Simulation summary

We ran rev-vdW-DF2//r2SCAN+rVV10 on the removal of one surface atom as Ti(g) on TiSi<sub>2</sub>(C54)(001), rearranged from the bare surface, at 15.3 adsorbed O per nm² (1.57 nm² slab cell) (remark: not checked against measurements; a rebuilt layer, which a real surface needn't reach; an upper bound) and found that its lowest removal energy found among the sites, with any ligands supplied by the surface is 7.24 eV.